Computed values

Cd2WVN4 (P-6m2)
functional: DFT-HSE06
largest local spin magnetic moment μ_spin: 1.154 Bohr magnetons

ScLiSe2 (P3m1)
functional: DFT (LDA)
remark: doubtful: it includes the strain energy of another functional's geometry
E_f: -1.60 eV per atom

KCN (R3m)
functional: DFT-HSE06
calculated electronic band gap: 6.77 eV

Ga2F3 (C2/m)
functional: DFT (LDA)
remark: doubtful
directionally averaged hole effective mass (harmonic mean): 2.241 m_e

SrPb2Se3 (Immm)
functional: DFT-HSE06
calculated electronic band gap: 1.85 eV

C2I4O2Pt2 (C2/c), at 1 GPa
functional: MACE-MPA-0+D3(BJ) (machine-learned potential)
average volume per atom: 25.0 Å3/atom

PdAuSb2 (P-3m1)
functional: MACE-MPA-0 (machine-learned potential)
VRH shear modulus G: 20.28 GPa
Hill-averaged Young's modulus: 56.37 GPa
stiffness matrix element C11: 109.8 GPa
stiffness matrix element C12: 78.81 GPa
stiffness matrix element C13: 63.39 GPa
stiffness matrix element C33: 137.6 GPa

Sn2La2O7 (Fd-3m), under uniaxial strain of -1% in the [001] direction
functional: revTPSS
calculated electronic band gap: 2.86 eV
expt.: unstrained Sn2La2O7 (cubic, Fd-3m): optical gap = 3.93 eV (hydrothermal powder, 13 nm crystallites, from absorption edge, UV-vis diffuse reflectance)

InBi (P2/m), P2/m order with 42% unlike pairs
functional: SCAN
remark: doubtful: it includes the strain energy of another functional's geometry
energy difference ΔE with respect to the P2/m arrangement having 50% dissimilar-atom pairs: 12.44 meV atom⁻¹

MgAg2TeSe4 (Imma), +1% biaxial strain in the (010) plane, other dimensions held
functional: DFT-HSE06
mean density of states in a window of roughly ±0.4 eV centred on EF: 0.141 states/eV per atom

MgPbPF (P4/nmm)
functional: DFT (LDA)
B0: 64 GPa

Mn3Pt5 (P2/m)
functional: DFT-PBEsol
mean density of states in a window of roughly ±0.4 eV centred on EF: 0.683 states/eV per atom
VRH shear modulus G: 102.8 GPa
Hill-averaged Young's modulus: 266.1 GPa
largest local spin magnetic moment μ_spin: 3.611 Bohr magnetons
isotropic Poisson ratio (VRH): 0.294
longitudinal wave speed cL in a polycrystal: 4.602 km s⁻¹

Si3C2Sn (P3m1)
functional: DFT-r2SCAN
average volume per atom: 15.3 Å3/atom

ScSeS (P-1)
functional: DFT-HSE06
remark: doubtful
directionally averaged hole effective mass (harmonic mean): 0.384 m_e

Sb2S3, free-standing 2D crystal, -1.6% uniaxial strain along the shortest lattice vector
functional: DFT (LDA)
IP: 5.58 eV

Ni5Li (R32)
functional: MACE-MPA-0 (machine-learned potential)
frequency of the lowest Γ-point optical mode (negative values denote imaginary frequencies): 130.4 1/cm

InScN2 (P-3m1), P-3m1 order with 25% unlike pairs
functional: DFT-HSE06
ρ_calc: 5.555 g/cm³
average nearest-neighbor distance ⟨dNN⟩: 2.153 Å
a: 3.728 Å
c: 18.66 Å

Cu2SrSe2 (C2/c)
functional: DFT-HSE06
calculated direct gap Eg,dir: 1.797 eV
directionally averaged hole effective mass (harmonic mean): 0.509 m_e

Cu4CoNb (F-43m)
functional: RPA@r²SCAN
remark: doubtful: it includes the strain energy of another functional's geometry
E_f: 0.10 eV per atom

ZnNiGe6N6 (Fm-3m)
functional: DFT-HSE06
me*: 0.45 m_e

InPd3 (Pm-3m)
functional: MS2
average volume per atom: 15.7 Å3/atom

SnLa3C2 (I4/mmm)
functional: DFT-r2SCAN
average volume per atom: 24.9 Å3/atom

RhPt5 (P4/mmm), +4.5% biaxial strain in the (001) plane
functional: PET-OMat-S (machine-learned potential)
average volume per atom: 15.6 Å3/atom

MnCrW2 (Fm-3m)
functional: rev-vdW-DF2
frequency of the lowest Γ-point optical mode (negative values denote imaginary frequencies): 154.8 1/cm